Calculated properties

Ti replacing Ni at a (110) twin boundary in NiSi (MnP-type), number of solute atoms per unit GB area = 2.94 nm⁻²
functional: r2SCAN + Landauer transport
remark: this method missed its lab check on pure metals' clean boundaries; may not be converged
specific resistance added to the clean boundary's: 0.9 fΩ m²
specific resistance: 2.08 fΩ m²
mean electron reflection probability: 55.7 %
Landauer conductance per area: 0.2682 ×10¹⁵ S/m²

Ru(EtCp)2 adsorbed on Ru/Si-terminated CsCl-type RuSi(110)
functional: optB88-vdW//rev-vdW-DF2
remark: the same calculation in rev-vdW-DF2 missed its lab check on binding energies
harmonic free energy of adsorption at 10 Pa (200 °C): 0.32 eV
harmonic free energy of adsorption at 10 Pa (300 °C): 0.59 eV
harmonic free energy of adsorption at 10 Pa (400 °C): 0.86 eV

amorphous In-Ga-Zn oxide (In:Ga:Zn = 3:1:2), Ga atom (neighbours O at 1.84, 1.85, 1.86 and 2.03 Å; nearest metal Ga at 2.82 Å; 1.96 Å from the defect) at an O vacancy holding one H (charge 0; as H on metal; the missing O was bonded to 2 In, 1 Ga and 1 Zn; nearest metals Zn at 1.9 Å, Ga at 2.0 Å, In at 2.1 Å, In at 2.2 Å and Ga at 3.7 Å)
functional: HSE06 on r2SCAN geometries
remark: a learned potential made the glass; it may ionize in a larger cell; this form is never the stable one in HSE06
net s spin on the atom (in its PAW sphere): 0.006 electrons
net p spin on the atom (in its PAW sphere): 0.010 electrons
net d spin on the atom (in its PAW sphere): 0.008 electrons

gaseous 1-C6H12, name: 1-hexene
functional: ωB97X-D3(BJ)
zero-point energy: 4.539 eV